Q: What does HSEsol give for SiGe5N8 [Pm]?
A: The calculated widest gap near the Fermi level is 4.051 eV and the calculated gap between filled and empty levels is 4.051 eV.

Task: estimate the HSE06 result for PtTa2Te3Se3 [Cm, monoclinic] (remark: doubtful: it includes the strain energy of another functional's geometry).
Answer: energy of mixing from PtTa2Se6 and PtTa2Te6 in the C2/m structure 6.134 meV/atom

Q: What does r2SCAN give for Zn substituting for Sn in L12 Pd3Sn [Pm-3m] (1 in 8)?
A: The lattice constant a is 3.987 Å, the mean distance from the doped site to its 12 nearest neighbours is 2.792 Å and the change in volume per atom is -1.126 %.

Q: What does SCAN+rVV10 give for Pb_Sb in CaPt7Sb2P2 [I4/mmm, tetragonal] (sublattice concentration 1/4)?
A: The density of states within about 0.4 eV of the Fermi level is 0.349 states/eV per atom.

Q: What does PBEsol give for the (11-20) surface of BaAgSi [P63/mmc] (10.9 Å film)?
A: The density of states within about 0.2 eV of the Fermi level is 0.867 states/eV per atom.

Q: What does PET-MAD-S 1.6 (machine-learned potential) give for Ru2PtCuAl2 [P4/mmm]?
A: The shear modulus (Hill average) is 77.85 GPa, the Young's modulus (Hill average) is 206.4 GPa, the elastic constant C11 is 243.7 GPa, the elastic constant C12 is 189.8 GPa, the elastic constant C13 is 156.7 GPa and the elastic constant C33 is 283.9 GPa.

Q: What does HSE06 give for the (11-20) surface of MgCdZnSe3 [P3m1] (6.2 Å film)?
A: The surface energy is 0.4 J/m².

Task: estimate the HSE06 result for the (110) Ca3AgIn2 surface [P4/mmm, tetragonal] (film 10.5 angstroms in thickness) (remark: doubtful: it includes the strain energy of another functional's geometry).
Answer: surface energy 0.6 J/m²